Crystal & Symmetry & System & Theory & Remark & ΔH$_{f}$ [eV per atom] \\
\hline
MgSiN$_{2}$ & Cm & - & WC & doubtful: it includes the strain energy of another functional's geometry & -1.3 \\
Ag$_{2}$AlFeS$_{4}$ & I$\bar{4}$ & - & SevenNet-l3i5 (machine-learned potential) & - & -0.5 \\
Na$_{2}$SrSe$_{2}$ & P$\bar{3}$m1 & - & PBEsol & - & -1.4 \\
TiPtSi & Pnma & - & BEEF-vdW & doubtful: it includes the strain energy of another functional's geometry & -0.9 \\
BaSrCaSnO & Pmm2 & 2:2 superlattice & MACE-MPA-0+D3(BJ) (machine-learned potential) & - & -1.6 \\
SrCaGe2O6 & P4/mmm & 1 + 1 superlattice & MACE-MPA-0 (machine-learned potential) & - & -2.3 \\
BaSrAu$_{2}$As$_{2}$ & P$\bar{3}$m1 & 1:1 superlattice & RPA@r2SCAN & - & -1.0 \\
Hg3ZnSeSTe2 & P3m1 & 1 + 1 superlattice & PBEsol & - & -0.2 \\
WMoRuRh & P4mm & 1:1 superlattice & RPA@r2SCAN & - & 0.0 \\
Hf$_{2}$Zr$_{2}$C$_{2}$SeS & P$\bar{6}$m2 & 3:3 superlattice & PBEsol & - & -1.4 \\
V$_{2}$CGe & P6$_{3}$/mmc & - & r²SCAN & - & -0.6 \\
NbVRe$_{2}$B$_{4}$ & Amm2 & - & PET-OMAD-S (machine-learned potential) & - & -0.6 \\
PdPtSi & P63mc & - & OFR2 & doubtful: it includes the strain energy of another functional's geometry & -0.7 \\
MgZnC & F$\bar{4}$3m & 1:1 superlattice & SevenNet-l3i5 (machine-learned potential) & - & 0.3 \\
V$_{2}$CrAl & P4$_{2}$/mmc & - & LDA & doubtful: it includes the strain energy of another functional's geometry & -0.1 \\
HfZrCN & P$\bar{6}$m2 & 2:2 superlattice & HSE06 & doubtful: it includes the strain energy of another functional's geometry & -1.5 \\
MgHf$_{2}$C & R$\bar{3}$m & - & PBEsol & - & -0.5 \\
ordered NbSe$_{0.5}$S$_{0.5}$ & Pmm2 & 1:1 superlattice & r²SCAN & - & -0.9 \\
MnVFeSi & F-43m & 1 + 1 superlattice & rMS-RPBEl & not the ground state; doubtful: it includes the strain energy of another functional's geometry & -0.3 \\
Ni$_{2}$PdPtSi$_{2}$ & P2$_{1}$/m & 2:2 superlattice & PET-OMat-S (machine-learned potential) & - & -0.7 \\
MgTaPt$_{2}$ & P4/mmm & - & PBEsol & - & -0.7 \\
YSn & Cmcm & - & LDA & doubtful: it includes the strain energy of another functional's geometry & -0.8 \\
ScAlTe$_{3}$ & Imm2 & 1:1 superlattice & MS1 & - & -0.7 \\
BaCaMg$_{4}$Sb$_{4}$ & Cmmm & 1:1 superlattice & r2SCAN+D3(BJ) & - & -0.8 \\
Fe$_{3}$Ir$_{4}$Cu & P4/mmm & - & MS-B86bl & not the ground state; doubtful: it includes the strain energy of another functional's geometry & 0.0 \\
Co$_{4}$Ni$_{4}$N & Pmm2 & 2:2 superlattice & r²SCAN & doubtful: it includes the strain energy of another functional's geometry & 0.1 \\
SnSiO4 & Cmmm & - & LDA & doubtful: it includes the strain energy of another functional's geometry & -2.4 \\
Ge$_{2}$SnPbC$_{2}$ & Pmm2 & 2:2 superlattice & HSE06 & doubtful: the cells may differ in a second way, such as a distortion that only some of them made, so their differences needn't come from the stated change & 0.9 \\
Ir$_{4}$Co$_{3}$Ni$_{3}$ & Pmmn & 2:2 superlattice & r²SCAN & doubtful: it includes the strain energy of another functional's geometry & 0.1 \\
Y$_{3}$TiO & Pm$\bar{3}$m & - & LDA & doubtful: it includes the strain energy of another functional's geometry & -1.2 \\
In2NbVO8 & C2/m & 2 + 2 superlattice & PBEsol & - & -2.2 \\
FeCoPd$_{3}$ & R3m & - & SevenNet-l3i5 (machine-learned potential) & - & 0.1 \\